DFT results

| Crystal | Space group | Theory | Result |
|---|---|---|---|
| Sr4ZnFe3O12 | Im-3m | r2SCAN+U | single-crystal elastic constant C11 244 GPa; single-crystal elastic constant C12 95.7 GPa; single-crystal elastic constant C44 94.0 GPa |
| monoclinic Gd2Mo2C3 | C2/m, No. 12 | r²SCAN | single-crystal elastic constant C11 277 GPa; single-crystal elastic constant C12 105 GPa; single-crystal elastic constant C13 115 GPa; single-crystal elastic constant C22 264 GPa; single-crystal elastic constant C23 65.6 GPa; single-crystal elastic constant C33 341 GPa |
| hexagonal Ti3ZnC2 | P6_3/mmc, No. 194 | r²SCAN | single-crystal elastic constant C11 355 GPa; single-crystal elastic constant C12 90.6 GPa; single-crystal elastic constant C13 65.1 GPa; single-crystal elastic constant C33 264 GPa; single-crystal elastic constant C44 72.7 GPa |
| rhombohedral PtAlO2 | R-3m, No. 166 | r²SCAN | single-crystal elastic constant C11 407 GPa; single-crystal elastic constant C12 137 GPa; single-crystal elastic constant C13 92.7 GPa; single-crystal elastic constant C33 738 GPa; single-crystal elastic constant C44 72.3 GPa; single-crystal elastic constant C14 4.0 GPa |
| monoclinic Ca3CoC4 | C2/m, No. 12 | r²SCAN | single-crystal elastic constant C46 10.8 GPa |
| monoclinic C14H8ClCuN5O4 | Cc, No. 9 | r2SCAN+rVV10 | single-crystal elastic constant C46 -3.3 GPa |
| monoclinic NiIr | C2/m, No. 12 | r²SCAN | single-crystal elastic constant C44 141 GPa; single-crystal elastic constant C55 133 GPa; single-crystal elastic constant C66 111 GPa; single-crystal elastic constant C15 53.5 GPa; single-crystal elastic constant C25 -4.8 GPa; single-crystal elastic constant C35 -29.9 GPa |
| tetragonal Mg5NiPd4 | P4/mmm, No. 123 | r²SCAN | single-crystal elastic constant C11 146 GPa; single-crystal elastic constant C12 69.1 GPa; single-crystal elastic constant C13 94.6 GPa; single-crystal elastic constant C33 124 GPa; single-crystal elastic constant C44 69.0 GPa; single-crystal elastic constant C66 53.2 GPa |
| triclinic CdGe2O5 | P-1, No. 2 | r²SCAN | single-crystal elastic constant C24 22.3 GPa; single-crystal elastic constant C25 12.7 GPa; single-crystal elastic constant C26 -23.0 GPa; single-crystal elastic constant C34 -10.2 GPa; single-crystal elastic constant C35 13.9 GPa; single-crystal elastic constant C36 -17.2 GPa |
| orthorhombic Zr3Pd | Cmcm, No. 63 | r²SCAN | single-crystal elastic constant C11 157 GPa; single-crystal elastic constant C12 71.3 GPa; single-crystal elastic constant C13 92.4 GPa; single-crystal elastic constant C22 132 GPa; single-crystal elastic constant C23 105 GPa; single-crystal elastic constant C33 160 GPa |
| Sc6As2PSe3 | C2/m | r²SCAN | single-crystal elastic constant C44 84.2 GPa; single-crystal elastic constant C55 53.8 GPa; single-crystal elastic constant C66 50.0 GPa; single-crystal elastic constant C15 15.0 GPa; single-crystal elastic constant C25 -7.2 GPa; single-crystal elastic constant C35 -5.4 GPa |
| orthorhombic LaScNi2 | Amm2, No. 38 | r²SCAN | single-crystal elastic constant C44 25.6 GPa; single-crystal elastic constant C55 37.2 GPa; single-crystal elastic constant C66 25.9 GPa |